Computed values

compound, space group, case, functional, remark, surface energy σ [J/m2]
Fe2CoNiB2, Fmm2, "(110) surface, 5.4 Å film", PBEsol, doubtful: it includes the strain energy of another functional's geometry, 3.09
B2 IrAl(110) slab, -, 14.8 Å film, PBEsol, -, 2.00
Ta2HfSi6(001) slab, "C222, #21", 13.3 Å film, MACE-MPA-0 (machine-learned potential), -, 1.95
hcp yttrium(10-10) slab, "P6_3/mmc, #194", 12.5 Å film, PBEsol, -, 1.06